diffusion of phosphorus in bulk copper by PBEsol (remark: the same calculation in r2SCAN missed its lab check) → migration barrier of the pair of substitutional P and a vacancy on Cu sites 0.63 eV, migration barrier of the P interstitial or interstitialcy 0.64 eV